Simulation summary

Calculations on monoclinic VPt₂S₆ (C2/m) with r2SCAN+D3(BJ) yield a formation energy per atom of -0.64 eV/atom.